Simulation summary

PBEsol predicts that ordered W$_{0.5}$Mo$_{0.5}$ (Amm2) (uniaxial strain ∥ [010]: +1.5%) has a maximum distance from W to its first-shell neighbors of 2.732 Å and an average transverse strain of -0.389 %.